r2SCAN meta-GGA run on RaAg2SiSe4 (I222) finished: V/N = 27.5 Å³/atom